Simulation summary

Calculations on Mo(PhEt)2 adsorbed on Mo(110) precovered with 4.6 NH per nm² (1.75 nm² cell, PhEt: ethylbenzene) with rev-vdW-DF2 yield a net Bader charge on the adsorbate of -0.79 e, a work function change on adsorption of -0.32 eV and a highest harmonic wavenumber of the adsorbate of 3084 cm-1.
With rev-vdW-DF2, we obtain for Ru(cyclo[C(C(CH3)2)CHCHC(CH3)CHCH])(chd) adsorbed on Ru(0001) (chd: 1,3-cyclohexadiene) (remark: a bond is so stretched that an adsorbate may be little more than its pieces; some starts fell apart, so it may be short-lived) a net Bader charge on the adsorbate of -0.53 e, a work function change on adsorption (one adsorbate per 1.59 nm²) of -1.27 eV and a highest harmonic wavenumber of the adsorbate of 3087 cm-1.